DFT (PBEsol) run on monoclinic AgBa2CuF12 (space group C2/m, No. 12) finished: cell volume per atom = 14.2 A^3/atom
PET-OMat-S (machine-learned potential) run on tetragonal RuSc2Zn4 (space group P4/nmm, No. 129) (remark: without LO-TO splitting) finished: highest phonon wavenumber at q = 0 (without LO–TO splitting) = 275 cm-1
DFT (PBEsol) run on (100)-oriented tetragonal CaO8V2Zr surface (space group I-4m2, No. 119), 7.0 Å thick layer finished: surface energy γ = 0.45 J/m2
AM05 run on tetragonal InNb2Rh2Sb (space group I-42d, No. 122), Rh_Sb^{0} center, simulation box of 24 atoms finished: calculated energy separation between the highest filled and lowest empty states = 0.000 eV
DFT (PBEsol) run on hexagonal CoPt5 (space group P-62m, No. 189) finished: cell volume per atom = 14.5 A^3/atom
SCAN+rVV10 run on (11-20)-oriented trigonal Al3InP2Sb2 surface (space group P3m1, No. 156), 8.3 Å thick layer (remark: doubtful: it includes the strain energy of another functional's geometry) finished: surface energy γ = 0.67 J/m2
PET-OMat-S+D3(BJ) (machine-learned potential) run on InGaAl3Sb5 (space group Cm) finished: cell volume per atom = 30.1 A^3/atom
hybrid DFT (HSE06) run on (101)-oriented tetragonal CaGe3 surface (space group I4/mmm, No. 139), 12.6 Å thick layer finished: density of states within about 0.2 eV of the Fermi energy = 0.337 states/eV per atom
hybrid DFT (HSE06) run on PdNiGa (space group P4/nmm), Zn substituting for Pd, 1 in 8 (remark: doubtful) finished: energy of substitution = 0.73 eV
DFT (r2SCAN) run on tetragonal Fe4MnNi15 (space group P4/mmm, No. 123) finished: formation energy per atom = -0.15 eV per atom
PBEsol+SOC run on SnTe5, (100) film, thickness ~11 Å, Se replacing the outermost Te atoms finished: work function φ = 5.48 eV
optB88-vdW run on TaMo4Si3 (space group C2/c), neutral Si vacancy (next to 8 Mo and 2 Si), 32-atom cell finished: density of states within about 0.4 eV of the Fermi energy = 0.642 states/eV per atom
DFT (PBEsol) run on Zr2AgAl2 (space group P4/mbm) (remark: without LO-TO splitting) finished: highest phonon wavenumber at q = 0 (without LO–TO splitting) = 387 cm-1
DFT (r2SCAN) run on rhombohedral Ca2N (space group R-3m, No. 166) finished: density of states within about 0.4 eV of the Fermi energy = 0.270 states/eV per atom
hybrid DFT (HSE06) run on CoO2Pd delafossite, Sc_Co center, 1 out of 7 finished: density of states within about 0.4 eV of the Fermi energy = 0.087 states/eV per atom
hybrid DFT (HSE06) run on (100)-oriented tetragonal Ge2Ni2Np surface (space group I4/mmm, No. 139), 4.0 Å thick layer (remark: not the ground state) finished: calculated electronic band gap = 0.00 eV
DFT (PBEsol) run on K2HgSnTe4 (space group I-42m) finished: formation energy per atom = -0.55 eV per atom
DFT (PBEsol) run on Sn5Ge7 (space group P2), neutral Sn vacancy (site 4 of 4), 24-atom cell, Sn-rich finished: defect formation enthalpy ΔHf = 2.35 eV
hybrid DFT (HSE06) run on Si2Se (space group Cmcm) finished: calculated min. direct gap = 0.548 eV
BLYP run on tetragonal As2Ga4PSb (space group P-42m, No. 111), P_As^{0} center, simulation box of 32 atoms finished: calculated energy separation between the highest filled and lowest empty states = 0.083 eV
SG4 run on rhombohedral AgPt3Sr12 (space group R-3, No. 148) (remark: doubtful: it includes the strain energy of another functional's geometry) finished: enthalpy of mixing ΔH_mix from the R-3c end members Sr3Pt and Sr3Ag = -5.019 meV/atom
DFT (PBEsol) run on orthorhombic CaP2Pd2Sr (space group Pmm2, No. 25) (remark: doubtful: the cell and its end members may not have kept one structure) finished: enthalpy of mixing ΔH_mix from the Pmc21 end members CaPdP and SrPdP = 11.38 meV/atom
DFT (r2SCAN) run on Ca2Cu4GeAs3 (space group C222), Pb substituting for As (4-fold site), 1 in 9 finished: energy of substitution = 1.03 eV
MS1 run on (100)-oriented tetragonal Cd2P4SiSn surface (space group I-4, No. 82), 11.5 Å thick layer (remark: doubtful: it includes the strain energy of another functional's geometry) finished: surface energy γ = 0.82 J/m2